Calculated properties

- CuBeAlSiPN5 [C222_1], (101) facet: r²SCAN γ_surf 2.26 J/m^2
- CsKAl6O4N4 [C222]: r2SCAN+rVV10 compression modulus 129 GPa
- NaYSiO4 [Pnma]: HSE06 theoretical band gap Eg 6.06 eV
- Mg2VS3 [P-3m1]: r2SCAN+rVV10 theoretical band gap Eg 1.25 eV
- HfRu8Si7 [R3]: r²SCAN atomic volume 13.6 Å³ per atom
- Li2MoO4 [R-3]: r²SCAN net magnetic moment μ 0.00 μB/atom
- K3AgHgSb2 [Pc]: r²SCAN compression modulus 13 GPa
- CsBa4O4 [I4/m]: r²SCAN net magnetic moment μ 0.00 μB/atom
- MnIn17Ga18As35Te [Pm]: r2SCAN+rVV10 compression modulus 66 GPa
- GeAs [R-3]: r²SCAN modulus of elasticity in shear 16 GPa, Young's modulus E 38 GPa
- CH4 [I-42m]: r2SCAN+rVV10 density 0.62 g/cm3, atomization energy per atom 3.67 eV atom⁻¹
- Th(OH)2F2 [P4_2/mbc]: r²SCAN E_f -2.82 eV atom⁻¹
- Tl4Al6SiO13 [I-4c2]: r²SCAN modulus of elasticity in shear 24 GPa, Young's modulus E 60 GPa
- VFeRuAl [P4/nmm], (111) facet, nonmagnetic calculation: r²SCAN γ_surf 3.34 J/m^2
- CuZn2InSe4 [I-42m]: r²SCAN E_f -0.70 eV atom⁻¹
- TiSi3C4 [R3m]: r²SCAN density 3.56 g/cm3, decomposition energy ΔEd (compound minus competing phases) 210 meV/atom, atomization energy per atom 6.40 eV atom⁻¹
- Ni8Ru [I4/mmm], (301) facet: r²SCAN γ_surf 2.16 J/m^2
- Y3GeN2 [P63/mmc]: r²SCAN density 5.76 g/cm3, decomposition energy ΔEd (compound minus competing phases) 106 meV/atom, atomization energy per atom 5.83 eV atom⁻¹, Fermi-level density of states 0.17 per eV per atom
- HfTe [R-3m]: r2SCAN+rVV10 net magnetic moment μ 0.00 μB/atom
- Sc2NiRu2Si [Cmcm]: PBEsol density 7.10 g/cm3, decomposition energy ΔEd (compound minus competing phases) 10 meV/atom, Fermi-level density of states 0.63 per eV per atom
- CrSnAsO6 [P4_2nm]: HSE06 E_f -1.67 eV atom⁻¹
- anatase-type ZrO2 [I41/amd], compare: structure: LDA against the same structure relaxed again relative energy ΔE_LDA with respect to the trial's reported lower-energy structure 83 meV/atom
- VMo2S4 [C2/m]: r²SCAN density 5.32 g/cm3, decomposition energy ΔEd (compound minus competing phases) 21 meV/atom, atomization energy per atom 4.95 eV atom⁻¹
- CuRu2O6 [P321]: r²SCAN (remark: the magnetic order is undecided) net magnetic moment μ 0.12 μB/atom